We ran PET-MAD-S 1.6 (machine-learned potential) on GaInSb₂ (space group R3̄m, rhombohedral) (remark: without LO-TO splitting) and found that its highest optical phonon frequency at Γ is 117 1/cm.